CuCoAl (Pmmm)
functional: PBE
remark: without LO-TO splitting
highest optical phonon frequency at Γ: 411 1/cm

SnSi<sub>3</sub>C<sub>2</sub>Ge<sub>2</sub> (Pm), pressure: 5 GPa
functional: PBEsol
volume per atom: 14.9 A^3/atom